Crystal, Space group, System, Theory, Remark, Result
single Ni adatom at an A step (with a square microfacet) of Cu(111), -, -, transition-state theory on r2SCAN+rVV10, "this method missed its lab check on barriers; only a scale, as the barrier is under 3 kT", terrace diffusion hop rate per path at 25 °C 1.9e+11 s⁻¹; terrace diffusion hop rate per path at 100 °C 3.1e+11 s⁻¹; terrace diffusion hop rate per path at 250 °C 5.4e+11 s⁻¹; terrace diffusion hop rate per path at 400 °C 7.3e+11 s⁻¹
beta-Si3N4 (0001) surface bearing 6.0 NH2 and 6.0 NH per nm², -, "etch step (*N)SiF3 + HF(g) + HF(g) → *NH + HF(g) + SiF4(g) (HF breaking the last Si-N back bond, with a second HF as the proton's relay; once the site has reacted with 2 HF; the site also has a dative bond), 1.50 nm² supercell", r2SCAN+rVV10, the reference surface relaxed to a lower form; the saddle covers only a later part of the step, "zero-point correction to the apparent activation barrier, measured from the separated reactants 0.14 eV"
θ-aluminum oxide, C2/m, "N_O–Hf_Al, charge -1, spin 1/2, on the Al site with 6 O at a mean 1.93 Å and the O site with 4 Al at a mean 1.93 Å, about Cs symmetry, nucleus: Al with 4 O at 1.75 to 1.80 Å, 2.98 Å from the atom with the most spin, mean of 2 alike", hybrid DFT (HSE06), the isotropic part lacks core polarization, a_iso(²⁷Al) 33.2 MHz; ²⁷Al anisotropic hyperfine constant b (A∥ = a + 2b) 7.81 MHz
platinum dialuminide (PtAl2), Fm-3m, "fluorite-type, (001)[110] shear at a fixed pressure of 4 GPa, other stresses relaxed, stresses and strains counted from the 4 GPa hydrostatic state", DFT (PBEsol), past the first instability in r2SCAN, true stress in shear at 28% strain 7.13 GPa; true stress in shear at 29.8% strain 6.85 GPa
a-InGaZnO4 (6.9 OH/nm²), -, "band of the bend of OH bonded to Ga (the higher in wavenumber of 2 such; one mode per cell) at the reacting site before the step O-H* + O-ZnEt* → (O)2Zn* + C2H6 (earlier: ZnEt2 binds at O-H and loses Et as C2H6), 1.2 nm² surface cell", rev-vdW-DF2, "not checked against measurements; one small patch, and a learned potential made the glass", absolute IR intensity A per cell (E-field perpendicular to the surface) 8.8 km/mol
"AlH(CH3)(ads) on (Al,Sc)-terminated Al3Sc(111) with CH3(ads) already present at 8.6 nm⁻²", -, supercell area of 1.16 nm², r2SCAN+rVV10//rev-vdW-DF2, "the same calculation in rev-vdW-DF2 missed its lab check on clean surfaces; the layer rearranges into a higher form than its reference, and a lower one may exist; an adsorbed state may be short-lived", ΔE_ads relative to the clean surface (positive = weaker adsorption) 1.68 eV
diamond cubic silicon, -, "Bi_Si–Bi_Si, defect charge of 0", DFT (r2SCAN), such values missed their lab check; one k-point can split like atoms by about 0.3 eV; the frozen core may make Si's shifts 10 to 20% too large, "mean initial-state Si 2p binding energy shift of 3 atoms at 2.9 Å from the defect centre, relative to the pristine crystal 0.13 eV; initial-state shift in Si 2p core-electron binding energy (ΔCEBE) from its perfect-crystal value, for a single atom 3.7 Å from the defect center 0.08 eV; mean initial-state Si 2p binding energy shift of 2 atoms at 3.8 Å from the defect centre, relative to the pristine crystal 0.05 eV; initial-state shift in Si 2p core-electron binding energy (ΔCEBE) from its perfect-crystal value, for a single atom 3.9 Å from the defect center 0.09 eV; mean initial-state Si 2p binding energy shift of 3 atoms at 4.2 Å from the defect centre, relative to the pristine crystal 0.06 eV; mean initial-state Si 2p binding energy shift of 2 atoms at 4.4 Å from the defect centre, relative to the pristine crystal 0.04 eV"
Mo(110) surface with a 1/2 ML (2×1) oxygen overlayer in threefold sites, -, "surface Mo atom (bonded to 2 O and 10 Mo, and to Cl of the adsorbate; 1.1 Å below the adsorbate-free surface's top heavy atom; one of 2 alike) beside reacted WCl5 (split into Cl4W (on Mo and O) and Cl (on Mo)), surface coverage 0.89 nm⁻²", r2SCAN on r2SCAN+rVV10 geometries, other products may be lower, Bader charge on Mo in the ground state 0.69 e; q_Bader(Mo) with the core hole (hole charge included) 0.22 e; spread of the Mo 3d5/2 initial-state shifts across like atoms (highest minus lowest) 0.13 eV
zinc-blende gallium arsenide, F-43m, "B_i, q = -1, without phonon-carrier scattering", r2SCAN + T-matrix and Boltzmann transport, this method missed its lab check on dopants that give free carriers; the defect's scattering is probably a little low, number density of defects degrading the 300 K lattice thermal conductivity by 10% 3.2e+18 per cm³; number density of defects degrading the 300 K lattice thermal conductivity by 50% 4.5e+19 per cm³
monoclinic hafnia, -, "Va_O–W_Hf, 4-fold Hf-coordinated O site, mean distance 2.20 Å, total magnetic moment 1 μB for q = +1 and 2 μB for q = 0", DD-r2SCAN, such values missed their lab check, vertical emission energy for radiative electron capture at charge state +1 1.61 eV; vertical photoionization energy for electron emission from charge state 0 3.37 eV
hexagonal lanthana, -, "O_i–Hf_La, lowest-energy configuration for each charge state", DD-r2SCAN, not checked against measurements, charge-state transition level (1-/1+) referenced to the VBM 2.28 eV; rate of change with pressure of ET − EV for the (+1/-1) level 13 meV/GPa; d[EC − ε(+1/-1)]/dP -10 meV/GPa
reaction Mo(cyclo[CCHCHCHCHCH])* → Mo* + cyclo[CCHCHCHCHCH]* on Mo/Si-terminated tetragonal MoSi2(110), -, -, harmonic transition-state theory on optB88-vdW//rev-vdW-DF2, the same calculation in rev-vdW-DF2 missed its lab check on barriers; DFT didn't follow the whole path, "decadic logarithm of the forward rate coefficient in s⁻¹ at 200 °C -1.7; decadic logarithm of the forward rate coefficient in s⁻¹ at 300 °C 0.8; decadic logarithm of the forward rate coefficient in s⁻¹ at 400 °C 2.6; lg(k_rev/s⁻¹) at 300 °C, site-normalised, unit coverages 11.6"
"CaTiO3 (perovskite, 8 f.u.) with In-for-Ti substitution (×1) and interstitial H (×1)", -, "most stable configuration found, fully relaxed, P1 symmetry, pseudocubic a ≤ b ≤ c", DFT (PBEsol), not checked against measurements, unit-cell edge length a 3.828 Å; lattice parameter b 3.850 Å; lattice parameter c 3.864 Å; formula-unit volume 56.93 Å³; mean octahedron–anion–octahedron bond angle 150.8 degrees; maximum angular distortion of the unit cell from 90° 1.7 degrees
sinoite (disilicon dinitride oxide), -, "N_O–C_N, charge +1, spin 1/2, about C1 symmetry, nucleus: Si with 1 O at 1.61 Å, 2 N at 1.72 to 1.73 Å and 1 C at 1.89 Å, 2.93 Å from the atom with the most spin", hybrid DFT (HSE06), -, Voronoi spin population of the atom 0.031 electrons; spin-up minus spin-down s occupation in the atom's PAW sphere 0.005 electrons; integrated p spin density inside the atomic PAW sphere 0.013 electrons; Nd↑ − Nd↓ in the atom's PAW sphere 0.006 electrons
amorphous InGaZnO_x (In/Ga/Zn molar ratio 4/1/1), -, "O atom (neighbours Ga at 1.86 Å (which has 4 O), Zn at 1.96 Å (4 O), In at 2.07 Å (5 O)), quenched sample no. 7, free of defects, convolved with a 1 eV broadening function, energies calibrated on the observed peak of ZnO", r2SCAN with half a core hole, such values missed their lab check; a learned potential made the glass, "O K-edge absorption onset at a cross section of 0.25 Mb 531.81 eV; O K-edge XAS intensity-weighted average energy (IWAE, 528–548 eV) 538.96 eV; energy of the 1st of 2 peaks in the oxygen K-edge X-ray absorption spectrum 537.6 eV; O K-edge NEXAFS peak energy (2nd peak out of 2) 544.5 eV"
amorphous In-Ga-O with In:Ga = 1:2, -, "O atom (bonded to 1 In and 2 Ga at 1.79 to 2.08 Å), melt-quench model no. 7, without defects", DFT (r2SCAN), such values missed their lab check; a learned potential made the glass, NQCC C_Q for ¹⁷O 5.42 MHz; EFG asymmetry parameter η 0.45
wurtzite aluminum nitride, -, "Va_Al–Zr_Al, charge +1, spin 3/2, about Cs symmetry, nucleus: N with 2 Al at 1.84 to 1.85 Å and 1 Zr at 1.96 Å, 3.27 Å from the atom with the most spin", DD-PBE0 on HSE06 geometries, "the ground state is unsure; the sign means little, as η is near 1", CQ(¹⁴N) -1.56 MHz
wurtzite gallium nitride, P6_3mc, "Mg_Ga–Fe_Ga, charge -1, spin 5/2, about Cs symmetry, nucleus: Ga with 4 N at 1.94 to 1.95 Å, 3.18 Å from the atom with the most spin", hybrid DFT (HSE06), the isotropic part lacks core polarization, gallium-69 hyperfine parameter along the principal axis of weakest coupling 5.15 MHz; intermediate-magnitude principal value of the ⁶⁹Ga hyperfine tensor 5.93 MHz; largest-magnitude principal value of the ⁶⁹Ga hyperfine tensor 8.26 MHz
NH2 adsorbed on the clean InAs(110) surface, -, associative (non-dissociative) adsorption at 0.64 nm⁻², r2SCAN+rVV10, this method missed its lab check, adsorption energy (negative if bound) -1.51 eV
reaction Ir(C2H4)2(Cp)* + O* → Ir(C2H4)2* + cyclo[CH(O)CHCHCHCH]* on Ir(100), -, -, r2SCAN+rVV10//rev-vdW-DF2, this method puts whole depositions too far uphill; a bond is so stretched that an adsorbate may be little more than its pieces, "surface reaction energy ΔE, each adsorbate in its own cell -3.70 eV"
bare RuAl(110), -, "C atom (bonded to 3 H and C) of intact adsorbed EtNH2, coverage 1.00 per nm²", PBEsol ΔSCF on r2SCAN+rVV10 geometries, "its lab check passed, but had no case like this", "C 1s core-level binding energy (CLBE, Fermi-level reference, aligned to one measured peak) 284.86 eV"
bimolecular gas-phase exchange ReCl5 + SiH2Cl2 → ReHCl4 + SiHCl3, -, -, r2SCAN-D4//ωB97X-D3(BJ), not checked against measurements; strong spin-orbit coupling is left out, ΔrH(298 K) -26.6 kJ mol⁻¹
amorphous Ga-Zn-O with Ga:Zn = 2:1, -, "O atom (bonded to 2 Ga and 1 Zn; 2.89 Å from the defect) at an O vacancy holding two H (charge 0; as two H on metals; the missing O was bonded to 2 Ga and 1 Zn; nearest metals Ga at 1.7 Å, Zn at 1.8 Å, Ga at 2.1 Å, Ga at 3.0 Å and Ga at 3.3 Å)", DFT (r2SCAN), not checked against measurements; a learned potential made the glass; with the core hole its sign may differ, "O 1s XPS binding energy shift (initial-state approximation) referenced to the mean of all O sites in the defect-free film -0.04 eV; O 1s binding energy shift in the initial-state approximation, relative to the same atom without the defect -0.04 eV"
pristine Cu2O(111), -, "Cl atom (in Cl3Si; bonded to Si, and to Cu of the surface) of reacted SiCl4 (split into Cl3Si (on Cu and O) and Cl (on Cu)), surface coverage 0.81 nm⁻²", r2SCAN on r2SCAN+rVV10 geometries, "another termination may be more stable; the surface is metastable, as it has a lower form; includes a rearrangement of the slab; other products may be lower; less sure, as electrons probably drifted into a level that the hole pulls down", q_Bader(Cl) with the core hole (hole charge included) -0.05 e; core-hole-induced increase in the adsorbate's Bader electron count (overestimates CT) 0.27